* Fe4ZnGa11 (space group P2/m, No. 10): r2SCAN meta-GGA average partial charge on iron by Bader partitioning -0.42 e, average partial charge on zinc by Bader partitioning 0.11 e, average partial charge on gallium by Bader partitioning 0.14 e